Computed values

- InLa6Sb2Te3 [C2/m, No. 12]: r2SCAN+rVV10 occupation n_5s per Te atom 1.6, EF-referenced center of mass of the occupied Te 5s partial DOS -11.92 eV, occupation n_5p per Te atom 4.4, EF-referenced center of mass of the occupied Te 5p partial DOS -3.68 eV
- CoGaO3 [R-3, No. 148]: r2SCAN+U occupation n_3d per Co atom 7.1, occupied Co 3d band center relative to the valence band maximum -1.89 eV, occupation n_4s per Ga atom 0.5, occupied Ga 4s band center relative to the valence band maximum -6.07 eV, occupation n_4p per Ga atom 0.7, occupied Ga 4p band center relative to the valence band maximum -4.29 eV
- Ge3RhSc2 [Cm, No. 8]: r²SCAN occupation n_3d per Sc atom 1.9, EF-referenced center of mass of the occupied Sc 3d partial DOS -2.02 eV, occupation n_4d per Rh atom 8.4, EF-referenced center of mass of the occupied Rh 4d partial DOS -3.06 eV, occupation n_4s per Ge atom 1.4, EF-referenced center of mass of the occupied Ge 4s partial DOS -9.07 eV
- PSb3Zr5 [P63/mcm, No. 193]: r²SCAN occupation n_4d per Zr atom 3.3, EF-referenced center of mass of the occupied Zr 4d partial DOS -2.56 eV, occupation n_5s per Sb atom 1.5, EF-referenced center of mass of the occupied Sb 5s partial DOS -10.58 eV, occupation n_5p per Sb atom 3.5, EF-referenced center of mass of the occupied Sb 5p partial DOS -4.00 eV